Calculated properties

## monoclinic HfO<sub>2</sub>, Y-on-Hf substitution neighboring a Zr-on-Hf substitution, charge +1, spin 1, about C1 symmetry, nucleus: O with 2 Hf at 2.10 to 2.12 Å, 1 Y at 2.25 Å and 1 O at 2.27 Å, 2.65 Å from the atom with the most spin
DD-PBE0 on HSE06 geometries results
isotropic ¹⁷O HFCC: -30.0 MHz
uniaxial hyperfine constant b of the oxygen-17 nucleus (A∥ = a + 2b): -38.2 MHz
oxygen-17 quadrupole coupling constant (QCC): -8.80 MHz
integrated spin magnetization in the atom's Voronoi volume: 0.488 electrons

## F-containing amorphous Al<sub>2</sub>O<sub>3</sub> (restructured, HF uptake of 7.2 molecules nm⁻²), 1.11 nm² cell
rev-vdW-DF2//r2SCAN+rVV10 results
remark: a rebuilt layer, which a real surface needn't reach; one patch of a glass that a learned potential made
vacuum potential energy step change from the unmodified surface, relative to the deep-slab potential: -0.74 eV

## wurtzite GaN (space group P63mc), P on N's site next to a vacancy of N, charge +1, C1 symmetry, local vibrational mode: the highest of 3, in a phonon gap
HSE06 at r2SCAN's lattice results
remark: its lab check passed, but had no case like this
harmonic vibrational frequency: 475 1/cm

## amorphous SiO<sub>2</sub> surface with 4.1 OH groups per nm², band of the rock of CH2 bonded to two C (mixed with the rock of CH2 bonded to C and N; the higher in wavenumber of 2 such; 2 modes per cell) at the reacting site after the step O-H* + SiMe3(NC4H8) → O-SiMe2(NC4H8)* + CH4, 1.5 nm² cell
r2SCAN+rVV10 results
remark: not checked against measurements; one small patch, and a learned potential made the glass; the product may have lower forms
surface-normal component of the infrared intensity per cell: 0.9 km/mol

## Ru (space group P6<sub>3</sub>/mmc, hexagonal), cleavage through a sheet of Ir on Ru sites in the (0001) plane, 3.95 Ir per nm² or 1 per 4 primitive cells of the plane, neutral cell, cut between atomic planes 2.13 Å apart
RPBE on rescaled r2SCAN geometries results
remark: the same calculation in r2SCAN missed its lab check
E<sub>seg</sub> per Ir atom (bulk → relaxed cleavage surface, negative values weaken cohesion): -0.19 eV
relative change in relaxed cleavage energy compared with the pristine crystal: -2.4 %

## amorphous In-Zn-O with In:Zn = 2:1, O atom (bonded to 3 In and 1 Zn at 1.98 to 2.22 Å), defect-free, quenched sample 8
r2SCAN with semicore states results
remark: such values missed their lab check; a learned potential made the glass
¹⁷O C_Q: -2.06 MHz

## 4H-SiC (space group P63mc), Sc on Si's site next to interstitial C, in its lowest form at each charge
HSE06 results
remark: not checked against measurements
defect relaxation volume for q = 0: 19.4 Å3
dE_f/dε for biaxial strain in the (001) plane, tension positive, q = 0: -717 meV/%
minimum ∂E<sub>form</sub>/∂ε over orientations, uniaxial tension along [100] with lateral relaxation, charge state 0: -331 meV/%
strain derivative of the defect formation energy for uniaxial stress along [100] (tensile strain positive), charge state 0, maximum over defect orientations: -189 meV/%

## Co_2/Si(100)-(2×1) with each dimer capped by one OH and one H, all OH groups lying along one side of the row, lowest form found, including any reaction with the surface
HSE06+D3(BJ)//r2SCAN+rVV10 results
remark: the same calculation in r2SCAN+rVV10 missed its lab check; an atom lies within the surface; it reacts with the surface, and a lower structure may well be missing
−E<sub>form</sub> per atom of the adsorbed cluster, relative to isolated adatoms (positive = stable): -0.03 eV
per-atom atomization energy of the supported cluster, to free atoms and the bare surface: 2.25 eV

## reaction Ru(acac)2(CO)2* → Ru(CH3C(O)CC(CH3)O)(acac)(CO)2* + H* on Al-terminated RuAl(100), acac: acetylacetonate
optB88-vdW//rev-vdW-DF2 results
remark: the same calculation in rev-vdW-DF2 missed its lab check; the barrier may be far too high, as the path may not begin at the reactant's lowest pose
E<sub>a</sub> from the adsorbed reactant: 1.50 eV

## wurtzite ZnO, Cu-on-Zn substitution neighboring a Ga-on-Zn substitution, in its lowest form at each charge
DD-r2SCAN results
remark: not checked against measurements
ε(+/0) − E<sub>v</sub>: 2.97 eV
pressure coefficient of the energy separation from the VBM up to the (+1/0) level: 1 meV/GPa
d[E<sub>C</sub> − ε(+1/0)]/dP: 15 meV/GPa

## O vacancy with added 2 F near the interface of nitrided SiO2 on the polar faces of 4H-SiC, 0.9 Å into the amorphous SiO2 from interface 1, the Si face, (0001), of 4H-SiC against nitrided SiO2
HISS results
remark: one site in one model; shallow levels aren't counted
thermodynamically stable charge state over the entire 4H-SiC band gap: 0.00 e

## rearranged form of bare monoclinic ZrO2(001), after adsorbing 5.6 HF per nm², reaction HF(g) → HF(surface, split or whole), 1.07 nm² cell
rev-vdW-DF2//r2SCAN+rVV10 results
remark: not checked against measurements; a rebuilt layer, which a real surface needn't reach
avg. reaction energy, zero to current coverage: -1.90 eV
coverage-averaged reaction energy, 2.8 nm⁻² → this coverage: -1.63 eV